Q: What does detailed balance with unit sticking on optB88-vdW//rev-vdW-DF2 give for Al(CH3CH(CH2)CH3)2Br adsorbed on Al-terminated γ-TiAl(110) (remark: the same calculation in rev-vdW-DF2 missed its lab check on binding energies; some starts fell apart, so it may be short-lived)?
A: The log10 of the desorption rate constant in s⁻¹ (200 °C) is 2.7, the log10 of the desorption rate constant in s⁻¹ (300 °C) is 5.5 and the log10 of the desorption rate constant in s⁻¹ (400 °C) is 7.5.

Q: What does detailed balance with unit sticking on rev-vdW-DF2 give for c-C5H6/CoAl(110) (Al/Co-terminated) (remark: this method missed its lab check on binding energies)?
A: The log10 of the desorption rate constant in s⁻¹ (200 °C) is -2.5, the log10 of the desorption rate constant in s⁻¹ (300 °C) is 1.1 and the log10 of the desorption rate constant in s⁻¹ (400 °C) is 3.6.

Q: What does detailed balance with unit sticking on rev-vdW-DF2 give for SiH2I2 adsorbed on Ni/Si-terminated NiSi(010) (axes b < a < c) (remark: this method missed its lab check on binding energies; some starts fell apart, so it may be short-lived)?
A: The log10 of the desorption rate constant in s⁻¹ (200 °C) is 3.7, the log10 of the desorption rate constant in s⁻¹ (300 °C) is 6.0 and the log10 of the desorption rate constant in s⁻¹ (400 °C) is 7.6.

Task: estimate the detailed balance with unit sticking on r2SCAN+rVV10//rev-vdW-DF2 result for adsorbed AlHI₂ on Mo(110) (remark: the same calculation in rev-vdW-DF2 missed its lab check on binding energies; a bond is so stretched that an adsorbate may be little more than its pieces; some starts fell apart, so it may be short-lived).
Answer: log10 of the desorption rate constant in s⁻¹ (200 °C) -30.9, log10 of the desorption rate constant in s⁻¹ (300 °C) -22.6 and log10 of the desorption rate constant in s⁻¹ (400 °C) -16.7

Q: What does detailed balance with unit sticking on optB88-vdW//rev-vdW-DF2 give for SiI₃CH₃ on the Si-terminated (021) facet of TiSi₂ in the C49 structure (axis convention a < c < b) (remark: the same calculation in rev-vdW-DF2 missed its lab check on binding energies)?
A: The log10 of the desorption rate constant in s⁻¹ (200 °C) is 10.9, the log10 of the desorption rate constant in s⁻¹ (300 °C) is 11.9 and the log10 of the desorption rate constant in s⁻¹ (400 °C) is 12.6.

Q: What does detailed balance with unit sticking on rev-vdW-DF2 give for adsorbed BCl₃ on Co(0001) (remark: this method missed its lab check on binding energies)?
A: The log10 of the desorption rate constant in s⁻¹ (200 °C) is 2.9, the log10 of the desorption rate constant in s⁻¹ (300 °C) is 5.1 and the log10 of the desorption rate constant in s⁻¹ (400 °C) is 6.6.

Task: estimate the detailed balance with unit sticking on r2SCAN+rVV10//rev-vdW-DF2 result for MoF6 adsorbed on Mo/Si-terminated tetragonal MoSi2(110) (remark: the same calculation in rev-vdW-DF2 missed its lab check on binding energies).
Answer: log10 of the desorption rate constant in s⁻¹ (200 °C) -11.3, log10 of the desorption rate constant in s⁻¹ (300 °C) -6.7 and log10 of the desorption rate constant in s⁻¹ (400 °C) -3.5

Task: estimate the detailed balance with unit sticking on rev-vdW-DF2 result for N2H4 adsorbed on Ru(0001) (remark: this method missed its lab check on binding energies).
Answer: log10 of the desorption rate constant in s⁻¹ (200 °C) -0.6, log10 of the desorption rate constant in s⁻¹ (300 °C) 2.4 and log10 of the desorption rate constant in s⁻¹ (400 °C) 4.5